DFT results

formula, symmetry, functional, ΔHf [eV per atom]
HeSi, Fd-3m, DFT (r2SCAN), 0.50